Calculated properties

- Mo₃B₂ (P4/mbm), cadmium dissolved at low concentration: DFT-r2SCAN Cd solution energy E_sol 2.04 eV, ΔH_sol(Cd) at saturation 2.04 eV, change in supercell volume due to one Cd atom 2.6 Å3
- Fe₂CoSn (F-43m), cadmium dissolved at low concentration: DFT-r2SCAN Cd solution energy E_sol 0.82 eV, ΔH_sol(Cd) at saturation 0.82 eV, change in supercell volume due to one Cd atom 0.8 Å3
- TiNbC₂ (R-3m), cadmium dissolved at low concentration: DFT-r2SCAN Cd solution energy E_sol 4.59 eV, ΔH_sol(Cd) at saturation 4.59 eV, change in supercell volume due to one Cd atom 4.2 Å3
- Ta₃GaC (Cmcm), cadmium dissolved at low concentration: DFT-r2SCAN Cd solution energy E_sol 1.87 eV, ΔH_sol(Cd) at saturation 1.87 eV, change in supercell volume due to one Cd atom 5.4 Å3